Computed values

We ran r2SCAN on the copper aluminum selenide CuAl₃Se (R3̄m, No. 166) (spin-orbit: if heavy) and found that its phonon-limited resistivity at 300 K along the best direction in r2SCAN, with any correction for spin-orbit coupling is 48.70 μΩ cm, its ratio of the highest to the lowest resistivity by direction in r2SCAN, with any correction for spin-orbit coupling is 21.61, its phonon-limited resistivity at 77 K by Ziman's formula in r2SCAN, with any correction for spin-orbit coupling is 12.39 μΩ cm, its rise of the phonon-limited resistivity with temperature at 300 K in r2SCAN, with any correction for spin-orbit coupling is 0.363 % per K, its Drude lifetime of the electrons at 300 K in r2SCAN, with any correction for spin-orbit coupling is 12.8 fs and its plasma energy in r2SCAN, with any correction for spin-orbit coupling is 2.31 eV.
When ordered Na₂PdTe₀.₅SeS₀.₅ (Cm, No. 8) is calculated with HSE06, the calculated band gap is 1.5 eV.
We ran r2SCAN+rVV10 on the (100) Ca₂(O₂)F₂ surface (P2₁/m, No. 11) and found that its surface energy is 0.8 J/m².
We ran r2SCAN on intermetallic PdPt₂Al₆ (P3̄m1, No. 164) and found that its volume is 17 Å³ per atom.
We ran r2SCAN on MgAl₂GeN₄ (Cmc2₁, No. 36) and found that its shear modulus is 110 GPa and its Young's modulus is 276 GPa.
When ordered KCdWTe₂Br₁.₅Cl₁.₅ (R3, No. 146) is calculated with HSE06 with spin-orbit coupling, the band gap with spin-orbit coupling in HSE06 is 1.04 eV, the spin splitting at the valence edge in HSE06 is 641 meV, the spin splitting at the conduction edge in HSE06 is 10 meV, the valley splitting of the valence edge in HSE06 is 641 meV and the excess of the least direct gap over the band gap with spin-orbit coupling in HSE06 is 0.00 eV.
When W3MoSe8 (P-6m2) is calculated with AMSET without the carriers' screening of phonons (r2SCAN's bands fitted to HSE06's, with spin-orbit coupling), the Seebeck coefficient with 10¹⁹ electrons per cm³ at 600 K by AMSET is -488 μV/K and the rate at which polar phonons scatter electrons in the pure crystal at 600 K is 4.4 per ps.
We ran r2SCAN on the nickel beryllium silicide Ni₄BeSi (P4/mmm, No. 123) and found that its net magnetic moment is 0.0 μB per atom.
We ran r2SCAN on PbPt2S3 (P41212) and found that its volume is 23 Å³ per atom.
We ran r2SCAN on the (112̄0) AlSi₃C₃N surface (P3m1, No. 156) and found that its ionization potential is 5.1 eV.
When BaAg₆Al₄Ge₂O₁₂ (C2/m, No. 12) is calculated with r2SCAN, the formation energy is -2.1 eV per atom.
We ran r2SCAN on intermetallic PrNiIn₄ (Cmcm, No. 63) and found that its formation energy is -0.5 eV per atom.